DFT results

r2SCAN+rVV10 run on LiTl3Ce2Se6 (C2/m) finished: main component V_zz of the EFG tensor at Li = -0.02 ×10²¹ V/m², EFG asymmetry parameter η at the Li site = 0.80, abs(C_Q) for Li = 0.019 MHz, highest nuclear quadrupole resonance frequency of lithium = 0.010 MHz